[PET-MAD-S 1.6 (machine-learned potential)] rhombohedral Ti4Ru(10-10) surface (R-3m), 5.1 Å thick: E_surf = 2.5 J/m2
[MACE-MPA-0 (machine-learned potential)] tetragonal GdFeSi (P4/nmm), neutral iron vacancy, 24-atom cell, chemical potentials of the pure elements: formation energy E_f = 1.1 eV
[DFT (PBEsol)] Cu2Sn3 (P63/mmc), (0001) surface, 6.3 Å film: work function φ = 4.1 eV
[DFT (r2SCAN)] CsCl-type RuSi (Pm-3m), As substituting for Ru, 1 in 16: lattice constant a = 2.935 angstrom, average distance from the impurity site to the 8 nearest atoms = 2.630 angstrom, per-atom volume change ΔV/V_0 = 1.951 %